{"compound": "monoclinic HfO₂", "system": "indium on the hafnium site next to hydrogen in an interstitial position, charge -1, spin 1/2, about C1 symmetry, nucleus: Hf with 7 O at 2.04 to 2.24 Å, 3.54 Å from the atom with the most spin", "method": "DD-PBE0 on HSE06 geometries", "remark": "hardly checked against measurements for such a metal; this charge is never the stable one; the orbital term is left out, and may be large; the isotropic part lacks core polarization", "A_iso(¹⁷⁷Hf) [MHz]": 12.9, "¹⁷⁷Hf anisotropic hyperfine parameter b (A∥ = a + 2b) [MHz]": -0.38}